Simulation summary

[G0W0@ωB97X-D3(BJ)//ωB97X-D3(BJ)] gaseous InCl2(NC4H8), name: dichloro(pyrrolidino)indium (remark: not checked against measurements): binding energy of occupied level 2 (counted from the highest, with levels of like energy grouped) = 11.3 eV, binding energy of occupied level 3 (counted from the highest, with levels of like energy grouped) = 11.6 eV, binding energy of occupied level 4 (counted from the highest, with levels of like energy grouped) = 12.0 eV, binding energy of occupied level 5 (counted from the highest, with levels of like energy grouped) = 12.1 eV, binding energy of occupied level 6 (counted from the highest, with levels of like energy grouped) = 12.1 eV, binding energy of occupied level 7 (counted from the highest, with levels of like energy grouped) = 12.4 eV